Simulation summary

the NH3* → NH2* + H* reaction on toluene-precovered (1.1 toluene/nm²) Mo(110) (1.75 nm² cell) was studied in r²SCAN+rVV10//rev-vdW-DF2 (remark: not checked against measurements), where its reaction energy for separately adsorbed reactants and products equals -1.02 eV.

Within optB88-vdW//rev-vdW-DF2, Al(N(CH3)2)2(Me-amd) adsorbed on Al/Cu-terminated θ-CuAl2(101) (Me-amd: N,N'-dimethylacetamidinate) (remark: the same calculation in rev-vdW-DF2 missed its lab check) is found to have an adsorbate binding energy (negative = attractive) of -2.37 eV and a formation energy taking Al(s), CH4(g), NH3(g) and H2(g) as the reference states of 3.93 eV.

Within hybrid DFT (HSE06), Be(Ge) in α-quartz GeO2 (with the pure elements as reservoirs) (remark: not converged with the cell's size; not checked against measurements) is found to have a formation energy at the VBM for charge state +4 of -1.75 eV, a formation energy at the VBM for charge state +3 of -1.66 eV and a formation energy at the VBM for charge state +2 of -0.90 eV.

Within DFT (r2SCAN), Ti interstitial in a-Ru50Ti50 (relaxed from the largest voids, mean over sites) (remark: this method missed its lab check; a learned potential made the glass; single hops understate the barrier to diffusion) is found to have a lowest hopping barrier (single jump) of 1.46 eV.

Within DD-PBE0 on r²SCAN geometries, an extra La atom in porous organosilicate dielectric (SiCOH) with 2 CH3 : 3 Si (mean over cells' lowest sites) (remark: not checked against measurements; the glass is a bond-switching model) is found to have a (2+/+) level relative to the valence band maximum of 4.76 eV and a (+/0) level relative to the valence band maximum of 7.69 eV.

Within DFT (r2SCAN), a Zn atom (bonded to 3 O; to 4 O without the defect; 1.78 Å from the defect) at an O vacancy (charge 0; the missing O was bonded to 1 In and 3 Zn; nearest metals Zn at 1.6 Å, Zn at 1.8 Å, Zn at 1.8 Å, In at 2.6 Å and Zn at 3.1 Å) in amorphous In-Zn oxide (In:Zn = 1:3) (remark: such values missed their lab check; a learned potential made the glass) is found to have a ⁶⁷Zn quadrupole coupling constant (C_Q) of 20.7 MHz and a quadrupole asymmetry parameter η of 0.42.

Within rev-vdW-DF2, the reaction Rh(EtCp)(chd)(g) + 69/4 O2(g) → Rh(s) + 13 CO2(g) + 17/2 H2O(g) (chd: 1,3-cyclohexadiene) (remark: this method missed its lab check, putting depositions too far uphill) is found to have a reaction energy from total electronic energies of -71.60 eV, a reaction free energy at 200 °C with each gas at 1 bar of -73.15 eV, a reaction free energy at 300 °C with each gas at 1 bar of -73.55 eV and a reaction free energy at 400 °C with each gas at 1 bar of -73.97 eV.

An O atom (bonded to 3 Ga; 3.41 Å from the defect) at interstitial H (charge -1; as a hydroxyl; nearest metals Ga at 2.3 Å, Zn at 2.6 Å, In at 2.7 Å, Ga at 2.7 Å and Ga at 3.0 Å) in a-In–Ga–Zn–O with cation ratio In:Ga:Zn = 3:2:1 was studied in DFT (r2SCAN) (remark: not checked against measurements; a learned potential made the glass; it may ionize in a larger cell; metals trap two of the electrons, and in HSE06 such forms are almost never as stable as charge +1; without the cell's charged background, about 0.2 eV higher per unit of positive charge; with the core hole its sign may differ), where its initial-state chemical shift of the O 1s binding energy from its mean in the defect-free film equals 0.54 eV and its initial-state O 1s core-level binding energy shift relative to the same atom in the defect-free structure equals -0.14 eV.